Calculated properties

ScSbTe3 (R3m, no. 160), temperature: 600, bands: hse06, carriers: holes, doping: 19; r²SCAN's bands fitted to HSE06's (with spin-orbit coupling); SOC-included HSE06 gap of the input bands: 0.38 eV